DFT results

Ba2Mg2Bi3 (C2/m) by r2SCAN+rVV10 -> net magnetization 0.00 μ_B/atom
SrZr2CN2 (R-3m) by r2SCAN meta-GGA -> net magnetization 0.00 μ_B/atom
monoclinic Pb2AcIClF5 (C2) by r2SCAN+rVV10 -> net magnetization 0.00 μ_B/atom
tetragonal ordered NaIn0.5Ga0.5Te2 (I-4) by HSE06+D3 -> net magnetization 0.00 μ_B/atom
cubic Sb4SiSe4S4 (F-43m) by r2SCAN+U -> net magnetization 0.00 μ_B/atom
tetragonal CsZr18Si18Te18 (I4/mmm) by r2SCAN+rVV10 -> net magnetization 0.00 μ_B/atom
tetragonal ZnBeSi2N4 (I-4) by r2SCANh -> net magnetization 0.00 μ_B/atom
MnN (P4/mmm) by r2SCAN meta-GGA (remark: the magnetic order is undecided) -> net magnetization 0.20 μ_B/atom
RbNaDy2O4 (P63mc) by r2SCAN meta-GGA (remark: 4f moments left out) -> net magnetization 0.00 μ_B/atom
NaSr2SbO4 (Pmn21) by r2SCAN meta-GGA -> net magnetization 0.00 μ_B/atom
tetragonal Ag4WS5 (I-4) by r2SCAN+rVV10 -> net magnetization 0.00 μ_B/atom
triclinic CaNi2O5 (P-1) by r2SCAN+U+rVV10 -> net magnetization 0.00 μ_B/atom
cubic Mg15RuS16 (Im-3m) by r2SCAN+rVV10 -> net magnetization 0.00 μ_B/atom
Lu2Sc4ReN8 (C2/m) by r2SCAN meta-GGA -> net magnetization 0.00 μ_B/atom
rhombohedral Mn7Ni8Al5 (R3m) by r2SCAN meta-GGA -> net magnetization 0.77 μ_B/atom
Y7Al8ThO24 (Pm) by r2SCAN meta-GGA -> net magnetization 0.00 μ_B/atom